DFT results

| Formula | System | Theory | Result |
|---|---|---|---|
| polar orthorhombic (Pca21) ZrO<sub>2</sub> with Ba on 3.12% of the cation sites and compensating vacancies on 1.56% of the O sites | (001) film, -1% epitaxial strain, one Zr<sub>31</sub>BaO<sub>63</sub> SQS supercell | r2SCAN+rVV10 | mean Bader net atomic charge on barium 1.53 e; mean Bader net atomic charge on zirconium 2.68 e; mean Bader net atomic charge on oxygen -1.34 e |
| Ba-doped Pbcn HfO<sub>2</sub> (3.12 cat.% Ba) with compensating O vacancies on 1.56% of O sites | polar-phase (001) in-plane lattice, ε<sub>∥</sub> = -3%, this phase in its lowest-energy epitaxial orientation, single quasirandom Hf<sub>31</sub>BaO<sub>63</sub> supercell | r2SCAN+rVV10 | mean Bader net atomic charge on barium 1.54 e; mean Bader net atomic charge on hafnium 2.72 e; mean Bader net atomic charge on oxygen -1.36 e |